Benchmark for spinel Dy2CdS4

Density: calculated: r2SCAN+rVV10 5.36 g/cm³; r²SCAN 5.3 g/cm³ | measured: 5.22 g/cm³ (spinel, directly measured); 5.28 g/cm³ (spinel, calculated from lattice parameter)